Calculated properties

Formula  System  Theory  Binding energy of a single interstitial Ag atom [eV]  Relaxation volume Ω$_{rel}$ of an interstitial silver atom [Å3]  Change in the cell's net magnetic moment due to a single silver interstitial [μB]
spinel CdIn$_2$Se$_4$  silver interstitial  r2SCAN+rVV10  -1.16  12.0  0.00